Calculated properties

According to DFT-LDA, the marcasite-type OsSb₂(100) surface (11.9 Å slab) has a WF of 4.6 eV.

At the DFT (PBEsol) level, the (001) surface of TaW2 (Fmmm) (20.3 Å film) shows a WF of 4.9 eV.

At the DFT (PBEsol) level, the tetragonal LaPd₂Sb₂(100) surface (P4/nmm) (9.3 Å slab) shows a WF of 4.2 eV.

According to DFT (PBEsol), the (101) surface of Na2Au (I4/mcm) (4.3 Å film) has a WF of 2.9 eV.

At the DFT-LDA level, the D022 TiAl₃(100) surface (9.6 Å slab) shows a WF of 4.4 eV.

Experimentally, Al (Fm-3m) has a work function of 4.28 eV (clean metal electrode). According to WC, the hexagonal close-packed Al(101̄0) surface (9.8 Å slab) has a WF of 4.1 eV.

At the DFT (PBE) level, the monoclinic Cu₃Al₄(100) surface (C2/m) (13.0 Å slab) shows a WF of 4.3 eV.

According to DFT (PBEsol), the monoclinic RuCuAl₄(100) surface (P2₁/m) (12.4 Å slab) has a WF of 4.5 eV.